Calculations on orthorhombic Zr₃Ti₂Si₃ (Fmm2) with r2SCAN yield a cell volume per atom of 17.8 Å³ per atom. With r2SCAN, we obtain for hexagonal Zn₃ScN₃ (P6₃/mmc) a cell volume per atom of 11.4 Å³ per atom.